First-principles data

| Formula | System | Theory | Remark | ΔE$_{ads}$ (negative for stable adsorption) [eV] | ΔE$_{ads}$ relative to the clean surface (positive = weaker adsorption) [eV] |
|---|---|---|---|---|---|
| TaF$_5$ adsorbed on the Si-terminated TaSi$_2$(10$\bar{1}$2) surface precovered with 11.8 Si atoms/nm² | supercell area of 1.53 nm² | rev-vdW-DF2 | this method missed its lab check on clean surfaces | -0.81 | -0.09 |